{"compound": "free pair of neutral fluorine and titanium atoms", "system": "lowest electronic state found, head-on collision, vs. center-of-mass energy", "method": "scalar-relativistic CCSD(T)", "remark": "not checked against measurements", "internuclear separation at closest approach for E = 1000 eV [angstrom]": 0.380, "internuclear separation at closest approach for E = 3000 eV [angstrom]": 0.2338}
{"compound": "free pair of neutral chlorine and potassium atoms", "system": "lowest electronic state found, head-on collision, vs. center-of-mass energy", "method": "scalar-relativistic MP2", "remark": "not checked against measurements", "internuclear separation at closest approach for E = 1 eV [angstrom]": 1.852, "internuclear separation at closest approach for E = 3 eV [angstrom]": 1.768, "internuclear separation at closest approach for E = 10 eV [angstrom]": 1.575, "internuclear separation at closest approach for E = 30 eV [angstrom]": 1.284, "internuclear separation at closest approach for E = 100 eV [angstrom]": 0.968, "internuclear separation at closest approach for E = 300 eV [angstrom]": 0.710}
{"compound": "free pair of neutral antimony and mercury atoms", "system": "lowest electronic state found, head-on collision, vs. center-of-mass energy", "method": "scalar-relativistic CCSD(T)", "remark": "not checked against measurements", "internuclear separation at closest approach for E = 1 eV [angstrom]": 2.417, "internuclear separation at closest approach for E = 3 eV [angstrom]": 2.114, "internuclear separation at closest approach for E = 10 eV [angstrom]": 1.831, "internuclear separation at closest approach for E = 30 eV [angstrom]": 1.570, "internuclear separation at closest approach for E = 100 eV [angstrom]": 1.288, "internuclear separation at closest approach for E = 300 eV [angstrom]": 1.035}
{"compound": "free pair of neutral iron and strontium atoms", "system": "lowest electronic state found, head-on collision, vs. center-of-mass energy", "method": "scalar-relativistic r2SCAN", "remark": "not checked against measurements", "internuclear separation at closest approach for E = 1 eV [angstrom]": 1.888, "internuclear separation at closest approach for E = 3 eV [angstrom]": 1.695, "internuclear separation at closest approach for E = 10 eV [angstrom]": 1.478, "internuclear separation at closest approach for E = 30 eV [angstrom]": 1.255, "internuclear separation at closest approach for E = 100 eV [angstrom]": 1.008, "internuclear separation at closest approach for E = 300 eV [angstrom]": 0.800}
{"compound": "free pair of neutral calcium and scandium atoms", "system": "lowest electronic state found, head-on collision, vs. center-of-mass energy", "method": "scalar-relativistic MP2", "remark": "not checked against measurements", "internuclear separation at closest approach for E = 1 eV [angstrom]": 2.583, "internuclear separation at closest approach for E = 10 eV [angstrom]": 1.603, "internuclear separation at closest approach for E = 30 eV [angstrom]": 1.285, "internuclear separation at closest approach for E = 100 eV [angstrom]": 0.960, "internuclear separation at closest approach for E = 300 eV [angstrom]": 0.719, "internuclear separation at closest approach for E = 1000 eV [angstrom]": 0.481}
{"compound": "free pair of neutral palladium atoms", "system": "lowest electronic state found, head-on collision, vs. center-of-mass energy", "method": "scalar-relativistic PBE0", "remark": "not checked against measurements", "internuclear separation at closest approach for E = 1000 eV [angstrom]": 0.698, "internuclear separation at closest approach for E = 3000 eV [angstrom]": 0.501}
{"compound": "an isolated pair of neutral Li and Rh atoms", "system": "lowest electronic state found, head-on collision, by centre-of-mass energy", "method": "scalar-relativistic Hartree-Fock", "remark": "not checked against measurements", "internuclear separation at closest approach for E = 1000 eV [angstrom]": 0.3217, "internuclear separation at closest approach for E = 3000 eV [angstrom]": 0.1882}
{"compound": "free pair of neutral oxygen and rhodium atoms", "system": "lowest electronic state found, head-on collision, vs. center-of-mass energy", "method": "scalar-relativistic PBE0", "remark": "not checked against measurements", "internuclear separation at closest approach for E = 1000 eV [angstrom]": 0.4462, "internuclear separation at closest approach for E = 3000 eV [angstrom]": 0.2908}
{"compound": "free pair of neutral sodium and selenium atoms", "system": "lowest electronic state found, head-on collision, vs. center-of-mass energy", "method": "scalar-relativistic ωB97M-V", "remark": "not checked against measurements", "internuclear separation at closest approach for E = 1 eV [angstrom]": 1.833, "internuclear separation at closest approach for E = 3 eV [angstrom]": 1.703, "internuclear separation at closest approach for E = 10 eV [angstrom]": 1.459, "internuclear separation at closest approach for E = 30 eV [angstrom]": 1.171, "internuclear separation at closest approach for E = 100 eV [angstrom]": 0.891, "internuclear separation at closest approach for E = 300 eV [angstrom]": 0.676}
{"compound": "free pair of neutral neon and thallium atoms", "system": "lowest electronic state found, head-on collision, vs. center-of-mass energy", "method": "scalar-relativistic MP2", "remark": "not checked against measurements", "internuclear separation at closest approach for E = 300 eV [angstrom]": 0.766, "internuclear separation at closest approach for E = 1000 eV [angstrom]": 0.538, "internuclear separation at closest approach for E = 3000 eV [angstrom]": 0.3665}
{"compound": "free pair of neutral vanadium and bismuth atoms", "system": "lowest electronic state found, head-on collision, vs. center-of-mass energy", "method": "scalar-relativistic Hartree-Fock", "remark": "not checked against measurements; lacks spin-orbit coupling, which matters here", "internuclear separation at closest approach for E = 1 eV [angstrom]": 2.363, "internuclear separation at closest approach for E = 3 eV [angstrom]": 2.133, "internuclear separation at closest approach for E = 10 eV [angstrom]": 1.816, "internuclear separation at closest approach for E = 30 eV [angstrom]": 1.509, "internuclear separation at closest approach for E = 100 eV [angstrom]": 1.189, "internuclear separation at closest approach for E = 300 eV [angstrom]": 0.908}
{"compound": "free pair of neutral hydrogen and gold atoms", "system": "lowest electronic state found, head-on collision, vs. center-of-mass energy", "method": "scalar-relativistic Hartree-Fock", "remark": "not checked against measurements", "internuclear separation at closest approach for E = 1 eV [angstrom]": 1.166, "internuclear separation at closest approach for E = 3 eV [angstrom]": 1.084, "internuclear separation at closest approach for E = 10 eV [angstrom]": 0.931, "internuclear separation at closest approach for E = 30 eV [angstrom]": 0.751, "internuclear separation at closest approach for E = 100 eV [angstrom]": 0.547, "internuclear separation at closest approach for E = 300 eV [angstrom]": 0.377}